Computed values

Compound & Symmetry & System & Method & Remark & Result \\
\hline
alpha-gallium(III) nitride & - & In(Ga)–V(N) center, charge +3, atom: N with 3 Ga at 1.92 to 1.97 Å and 1 In at 2.07 Å, 2.1 Å from the defect & PBEsol ΔSCF on r2SCAN geometries & such values missed their lab check & N 1s binding energy shift with respect to the pristine bulk 1.06 eV \\
single Pb atom on a suspended 1T-PtSe2 monolayer containing a single Pt vacancy & - & adsorbed state for incidence from below & r2SCAN+rVV10 & the atom pulls one of the sheet's from its place & Bader partial charge of lead 0.76 e; Hirshfeld-partitioned spin magnetization on Pb 0.14 μB; total magnetic moment 2 μB; closest Pb–Pt distance 2.80 angstrom \\
2-atom platinum nucleus on the clean TiC(100) surface & - & before reaction with the surface & GGA-PBEsol & the same calculation in r2SCAN+rVV10 missed its lab check & heaped or upright form energy, taken relative to the flat-lying form 2.49 eV \\
F/a-HfO2 at 6.7 F atoms nm⁻² & - & surface Hf atom (bonded to 3 O and 3 F; 2.7 Å below the adsorbate-free surface's top heavy atom) beside intact adsorbed N2H4, 0.84 nm⁻² coverage & HSE06 ΔSCF on r2SCAN+rVV10 geometries & its lab check passed, but had no case like this; one small patch, and a learned potential made the glass; the surface is metastable, as it has a lower form; its calibration, in a metal, may not carry over; a bond of the surface opens; less sure for a transition metal in a compound & BE(Hf 4f7/2) relative to E_vac of the surface prior to adsorption (single-line experimental calibration) 22.80 eV \\
Ga substituting for Hf near the a-HfO2/a-InGaZn4O7 interface & - & interface 2, depth 2.1 Å into a-HfO2, 8 oxygen neighbors & r²SCAN & one site in one model; involves a charge at which the stack's own anions bond to each other; the same calculation in HSE06 missed its lab check & spacing of the (q/q−1) and (q+1/q) charge transition levels, U_eff = ε(q/q−1) − ε(q+1/q), at q = +1 1.02 eV; spacing of the (q/q−1) and (q+1/q) charge transition levels, U_eff = ε(q/q−1) − ε(q+1/q), at q = 0 -0.69 eV \\
amorphous In-Zn oxide (In:Zn = 1:2) & - & O atom (bonded to 1 In and 3 Zn; 3.16 Å from the defect) at an O vacancy holding two H (charge +2; as one H on metal and a hydroxyl; the missing O was bonded to 2 In and 2 Zn; nearest metals Zn at 1.9 Å, In at 2.4 Å, Zn at 2.7 Å, In at 2.7 Å and Zn at 3.1 Å) & HSE06 on r2SCAN geometries & such values missed their lab check; a learned potential made the glass & ¹⁷O quadrupolar coupling constant C_Q -2.62 MHz \\
monoclinic zirconium dioxide & P2_1/c, #14 & Pd(Zr) defect, charge +2, spin 1, about C1 symmetry, nucleus: O with 4 Zr at 2.16 to 2.33 Å, 3.99 Å from the atom with the most spin & HSE & a lower, rearranged state exists & ¹⁷O principal hyperfine coupling constant (smallest in magnitude) -0.59 MHz; ¹⁷O A-tensor eigenvalue of intermediate magnitude -0.80 MHz; ¹⁷O A-tensor eigenvalue of largest magnitude -8.18 MHz; core spin-polarisation contribution to A_iso(¹⁷O) 1.90 MHz \\
β-Si3N4(0001) with 6.0 NH2 and 6.0 NH per nm² & - & etch step (*N)2(*NH)Zr(NH2) + HF(g) + H2O(g) → (*N)2(*NH)ZrF + H2O(g) + NH3(g) (HF replacing NH2, with H2O as the proton's relay; Zr in place of the reacting Si atom; the site also has a dative bond to *NH), 1.50 nm² cell & HSE06-D3(BJ)//r2SCAN+rVV10 with a ωB97M-V cluster correction & not checked against measurements; a proton is already shared or passed in the adsorbed state & energy change on co-adsorbing the two unreacted molecules (negative means bound) -1.26 eV \\
AlN(10-10) with 1 ML of NH2 on Al and 1 ML of H on N (1 ML = one per top-layer atom of that element) & - & C atom (in C5H5Mg; bonded to H and 2 C; one of 2 alike) of the adsorbed product of the step N-H* + MgCp2 → N-Mg(C5H5)* + CpH, 1.08 nm⁻² coverage & PBEsol ΔSCF on r2SCAN+rVV10 geometries & not checked against measurements; the product may have lower forms & C 1s BE shift from Cp2Mg vapor (reference atom: C bonded to H, 2 C and Mg) -1.71 eV \\
cyclo[C(CH3)(SiI3)CHCHCHCH] on Si-terminated ZrSi2(021) (c < a < b) & - & - & detailed balance with unit sticking on rev-vdW-DF2 & this method missed its lab check on binding energies & log10(k_des/s⁻¹) at 200 °C 6.7; log10(k_des/s⁻¹) at 300 °C 9.0; log10(k_des/s⁻¹) at 400 °C 10.6 \\
Ru(0001)-(2×2) with 0.25 ML of O in hcp sites & - & C atom (bonded to 3 H and O; one of 3 alike) of intact adsorbed Si(nPr)(OMe)3, 0.57 nm⁻² coverage & PBEsol ΔSCF on r2SCAN+rVV10 geometries & not checked against measurements & core-level C 1s binding-energy shift (relative to C bonded to 3 H and O in gaseous Si(nPr)(OMe)3, a mean over 3 such atoms, after adding the adsorbate-free surface's work function) -0.70 eV \\
adsorbate-free InAs(110) & - & band of the umbrella of CH3 bonded to N (mixed with the antisymmetric deformation of CH3 bonded to Si; 2 modes per cell) at the reacting site after the step SiMe3(NMe2) → SiMe3* + NMe2*, 1.6 nm² supercell & r2SCAN+rVV10 & not checked against measurements; the product may have lower forms & infrared band strength per cell for out-of-plane polarisation 5.5 km/mol \\
SiH3N(C(CH3)(NCH3))(CH3) adsorbed on the mixed Co/Si-terminated CoSi2(110) surface & - & - & optB88-vdW//rev-vdW-DF2 & the same calculation in rev-vdW-DF2 missed its lab check; some starts fell apart, so it may be short-lived & adsorption energy E_ads (negative = bound) -1.09 eV; formation energy relative to CH4(g), NH3(g), SiH4(g) and H2(g) 3.09 eV \\
low quartz (silicon dioxide) & - & B(i) defect, overall spin moment 0 μB when the defect charge is +1, 1 μB when it is 0, metastable arrangement when it is +1 & HISS + one-dimensional multiphonon theory with HSE06 coupling & one charge is never the lowest (negative U); other routes probably dominate; such values missed their lab check badly, and real capture can be far faster & σ_n (direct multiphonon, 300 K, q = +1) 1.1e-18 cm² \\
sapphire (aluminum oxide) & - & Ga(Al)–Zn(Al) center, charge 0, spin 1/2, about C1 symmetry, nucleus: O with 4 Al at 1.87 to 2.01 Å, 2.52 Å from the atom with the most spin & HSE & HSE06, which gave the structure, may spread the hole too far & ¹⁷O principal hyperfine coupling constant (smallest in magnitude) 4.10 MHz; ¹⁷O A-tensor eigenvalue of intermediate magnitude 4.18 MHz; ¹⁷O A-tensor eigenvalue of largest magnitude -52.5 MHz; core spin-polarisation contribution to A_iso(¹⁷O) 15.7 MHz \\
h-boron nitride & - & B(N)–Be(B) center, at the measured lattice, charge 0, spin 1/2, about Cs symmetry, nucleus: N with 3 B at 1.49 Å and 1 Be at 1.92 Å, 3.6 Å from the atom with the most spin & DD-PBE0 on HSE06 geometries & - & ¹⁴N isotropic hyperfine coupling constant 2.37 MHz; nitrogen-14 anisotropic hyperfine parameter (A∥ − a)/2 0.56 MHz; e²Qq/h (¹⁴N) 0.11 MHz; Voronoi atomic spin population ρ 0.008 electrons \\
Pr-doped m-ZrO2 (P21/c), 6.25 cat% Pr, with 1.56% compensating O vacancies & - & fully relaxed Zr30Pr2O63 supercell, one special quasi-random structure & r2SCAN+rVV10 & not checked against measurements & energy difference from the polar Pca2_1 phase, E − E(Pca2_1) -12.1 meV per formula unit \\
(110) surface of diamond covered with hydrogen except at the reaction site & - & reaction C2H2(g) → C2H2* (addition to dangling bonds; one C atom bonds to each site) at two top atoms that face each other across a trough (bare C and bare C), surface cell area 1.07 nm² & transition-state theory on RPBE//r2SCAN+rVV10 & r2SCAN+rVV10 missed its lab check on barriers & log10 r (r in s⁻¹ per free site), from the gas phase at 1 Torr and 700 °C -1.2; log10 r (r in s⁻¹ per free site), from the gas phase at 1 Torr and 900 °C -0.4; log10 r (r in s⁻¹ per free site), from the gas phase at 1 Torr and 1100 °C 0.3 \\
solid Fe(C8H7F3NOS)2 (C8H7F3NOS has SMILES Cc1nc(C=C([O-])C(F)(F)F)sc1C) & - & crystalline molecular solid, C2/c symmetry, primitive-cell Z = 4 & PBE0-D4//rev-vdW-DF2 & the same calculation in rev-vdW-DF2 missed its lab check on differences between like compounds; melting and decomposition are ignored; this method overstates metal-organics' vapor pressures, on average over tenfold & log10 of the 25 °C saturation vapor pressure in Pa -6.3; log10 of the 150 °C saturation vapor pressure in Pa 1.3; log10 of the 200 °C saturation vapor pressure in Pa 3.1; log10 of the 250 °C saturation vapor pressure in Pa 4.6; T_sub(P_vap = 1 Torr) 445 K \\
SiH3Cl* dissociation to SiH2Cl* and H* on the Ni/Si-terminated NiSi(111) surface at a preadsorbed Cl coverage of 6.9 nm⁻² & - & 1.16 nm² surface supercell & RPBE//rev-vdW-DF2 & the clean surface's value is doubtful; it binds differently on the clean surface & difference in gas-referenced transition-state energy between the covered and clean surfaces (covered − clean) 0.93 eV \\
hydroxylated wurtzite ZnO(0001), with 5.6 bridging OH per nm² & - & reaction O-ZnEt* + O → O-ZnO* + Et (ligand's substitution by a radical; following O-H* + ZnEt2 → O-ZnEt* + C2H6; the grafted Zn is bonded to one O and one OH of the surface), 1.08 nm² cell & rev-vdW-DF2//r2SCAN+rVV10 & not checked against measurements; charge probably enters the slab's conduction band, so it's sensitive to the k-mesh and method; its electronic state is in doubt; no saddle was found; other bonds change too; the polar slab has an unscreened field; the surface has already gained unpaired spins & activation barrier relative to the adsorbed state 0.71 eV; overall reaction barrier, maximum energy rise from any state to a subsequent state, including product desorption 0.71 eV \\
amorphous Ga-Zn-O with Ga:Zn = 5:1 & - & O atom (bonded to 2 Ga and 1 Zn; 2.94 Å from the defect) at interstitial H (charge -1; as H on metal; nearest metals Ga at 1.5 Å, Zn at 2.0 Å, Ga at 3.0 Å, Ga at 3.3 Å and Ga at 3.3 Å) & r²SCAN & not checked against measurements; a learned potential made the glass; usually not the lowest form at this charge; includes a lasting rearrangement of the glass; without the cell's charged background, about 0.2 eV higher per unit of positive charge; with the core hole its sign may differ & initial-state ΔBE(O 1s) vs. the O mean in the defect-free film -0.15 eV; O 1s binding energy shift without final-state effects, relative to the same atom in the absence of the defect 0.13 eV \\
wurtzite GaN with P on 2.08% of the anion sites & - & stress-free, Ga48PN47 cell & HSE & the same calculation in r2SCAN+rVV10 missed its lab check & basal-plane high-frequency permittivity ε_∞,11, 3 ∥ c 5.19; high-frequency dielectric constant parallel to the c axis 5.34 \\
bixbyite In2O3 & Ia-3 & Mo on In's site next to interstitial O, charge +3, on the In site with 6 O at 2.13 to 2.23 Å, atom: Mo with 7 O at 1.84 to 2.10 Å, part of the defect & r²SCAN & - & Mo Bader charge q (ground state) 2.76 e \\